{"formula": "CaBi", "sg": "P4/mmm", "case": "(110) surface, 7.9 Å film", "xc": "DFT-LDA", "work function [eV]": 3.5}
{"formula": "FeCoNi4(110) slab", "sg": "Pmm2, #25", "case": "d_slab = 6.0 Å", "xc": "r2SCAN+rVV10", "work function [eV]": 5.0}
{"formula": "Ca2AuGa(110) slab", "sg": "P4/mmm, #123", "case": "d_slab = 5.0 Å", "xc": "HISS+SOC", "work function [eV]": 2.9}
{"formula": "Pt2AuZn6(010) slab", "sg": "C2/m, #12", "case": "d_slab = 3.8 Å", "xc": "hybrid DFT (HSE06)", "work function [eV]": 4.0}
{"formula": "Nb8Ge(010) slab", "sg": "Fmmm, #69", "case": "d_slab = 9.7 Å", "xc": "DFT (PBEsol)", "work function [eV]": 4.1}
{"formula": "La2Au2Ga(100) slab", "sg": "P4/mbm, #127", "case": "d_slab = 15.7 Å", "xc": "r2SCAN+SOC", "work function [eV]": 3.1}
{"formula": "Ti4Ir3", "case": "(10-10)-oriented film, thickness ≈ 13 Å", "xc": "DFT (r2SCAN)", "work function [eV]": 3.8}
{"formula": "BaCrS2(100) slab", "sg": "P4/nmm, #129", "case": "d_slab = 4.5 Å", "xc": "DFT (r2SCAN)", "work function [eV]": 3.4}
{"formula": "Ga2AlN2As(100) slab", "sg": "Imm2, #44", "case": "d_slab = 5.1 Å", "xc": "DFT (r2SCAN)", "work function [eV]": 4.2}
{"formula": "InAu2Sb(11-20) slab", "sg": "R-3m, #166", "case": "d_slab = 10.4 Å", "xc": "HSE12s", "work function [eV]": 4.5}
{"formula": "VS(11-20) slab", "sg": "P-6m2, #187", "case": "d_slab = 9.3 Å", "xc": "DFT (r2SCAN)", "remark": "doubtful", "work function [eV]": 3.9}
{"formula": "Sc2Au3In(10-10) slab", "sg": "P-3m1, #164", "case": "d_slab = 12.3 Å", "xc": "hybrid DFT (HSE06)", "work function [eV]": 4.0}
{"formula": "V3Mn2Fe(101) slab", "sg": "P4/mmm, #123", "case": "d_slab = 10.8 Å", "xc": "DFT (r2SCAN)", "remark": "doubtful", "work function [eV]": 3.7}
{"formula": "V4Fe5Al", "sg": "P4/mmm", "case": "(101) surface, 11.1 Å film", "xc": "DFT (PBEsol)", "remark": "doubtful", "work function [eV]": 4.3}
{"formula": "PtNi3(11-20) slab", "sg": "R-3m, #166", "case": "d_slab = 3.9 Å", "xc": "PBEsol+SOC", "work function [eV]": 4.9}
{"formula": "Sc3Pd2", "sg": "P4/mbm", "case": "(100) surface, 3.6 Å film", "xc": "DFT-LDA", "work function [eV]": 3.7}